Simulation summary

Formula	Symmetry	Theory	Result
Zn2ScSbO6	R3	DFT (r2SCAN)	ρ_calc 5.89 g/cm³; energy relative to competing phases 8 meV per atom; crystal binding energy relative to isolated atoms 4.84 eV/atom
tetragonal ordered Mg0.5Zn0.5S	#115	r2SCAN+rVV10	ρ_calc 3.06 g/cm³; energy relative to competing phases 46 meV per atom; crystal binding energy relative to isolated atoms 3.70 eV/atom
rhombohedral BaAl2Sb2O7	#155	r2SCAN+rVV10	ρ_calc 4.46 g/cm³; energy relative to competing phases 28 meV per atom; crystal binding energy relative to isolated atoms 5.51 eV/atom
orthorhombic GdO(NO3)	#39	r2SCAN+rVV10	ρ_calc 5.31 g/cm³; energy relative to competing phases -5 meV per atom; crystal binding energy relative to isolated atoms 5.24 eV/atom
trigonal Ge2Sb2S5	#164	r2SCAN+D4	ρ_calc 4.37 g/cm³; energy relative to competing phases 143 meV per atom; electronic DOS g(EF) 0.09 per eV per atom
monoclinic Cr3(PO4)2	#14	r2SCAN+U+rVV10	ρ_calc 3.80 g/cm³; energy relative to competing phases 56 meV per atom
orthorhombic Sr2CaP2	#62	DFT (r2SCAN)	ρ_calc 3.18 g/cm³; energy relative to competing phases 63 meV per atom; crystal binding energy relative to isolated atoms 3.74 eV/atom
triclinic Hg8Cd3WTe12	#1	r2SCAN+rVV10	ρ_calc 7.30 g/cm³; energy relative to competing phases 137 meV per atom; crystal binding energy relative to isolated atoms 2.12 eV/atom; electronic DOS g(EF) 0.17 per eV per atom